First-principles data

Q: What does r2SCAN give for an O atom (bonded to 1 In and 1 Ga; 2.58 Å from the defect) at interstitial H (charge -1; as H on metal; nearest metals In at 1.9 Å, In at 2.0 Å, Ga at 3.2 Å, Ga at 3.2 Å and In at 3.5 Å) in a-InGaO (In:Ga = 1:2) (remark: such values missed their lab check; a learned potential made the glass; usually not the lowest form at this charge; includes a lasting rearrangement of the glass)?
A: The NQCC C_Q for ¹⁷O is -6.21 MHz and the quadrupole asymmetry parameter η is 0.49.

Q: What does r2SCAN give for an O atom (bonded to 1 In and 2 Ga at 1.84 to 2.13 Å) in amorphous In-Ga-Zn oxide (In:Ga:Zn = 2:3:1) (defect-free, quenched sample 5) (remark: such values missed their lab check; a learned potential made the glass)?
A: The NQCC C_Q for ¹⁷O is 4.62 MHz and the quadrupole asymmetry parameter η is 0.68.

Task: estimate the LAK on r2SCAN geometries result for an O atom (bonded to 2 Ga and 2 Zn; 2.90 Å from the defect) at interstitial H (charge -1; as H on metal; nearest metals Zn at 1.6 Å, In at 2.2 Å, Zn at 2.6 Å, Ga at 2.7 Å and Ga at 3.1 Å) in amorphous In-Ga-Zn oxide (In:Ga:Zn = 1:3:6) (remark: such values missed their lab check; a learned potential made the glass; usually not the lowest form at this charge; includes a lasting rearrangement of the glass).
Answer: NQCC C_Q for ¹⁷O 4.34 MHz

Q: What does r2SCAN give for an O atom (bonded to 3 In and 1 Zn; 2.93 Å from the defect) at an O vacancy holding two H (charge +2; as one H on metal and a hydroxyl; the missing O was bonded to 3 In; nearest metals In at 2.0 Å, In at 2.3 Å, In at 2.7 Å, Zn at 2.8 Å and In at 3.5 Å) in a-InZnO (In:Zn = 5:1) (remark: such values missed their lab check; a learned potential made the glass)?
A: The NQCC C_Q for ¹⁷O is 1.17 MHz and the quadrupole asymmetry parameter η is 0.25.